We ran DFT-HSE06 on W on Hf's site near the interface of amorphous HfO2 on amorphous InGaZn4O7 (0.6 Å into the amorphous HfO2 from interface 1, at a site bonded to 5 O) (remark: one site in one model) and found that its M_tot (spin) for charge state +1 is 1 μ_B, its W–O bond length, the shortest bond of the W atom, in charge state +1 is 1.783 Å, its atomic charge of W in the intrinsic atomic orbital basis, charge state +1 is 1.77 e and its peak single-atom spin from Hirshfeld population analysis, on W, in the +1 charge state is 0.75 μ_B.